formula; symmetry; theory; remark; ΔEf [eV/atom]
Lu2SiSe; R-3m, rhombohedral; HSE06; doubtful: it includes the strain energy of another functional's geometry; -1.37
BaAlGaO4; P1, triclinic; rev-vdW-DF2; doubtful: it includes the strain energy of another functional's geometry; -2.82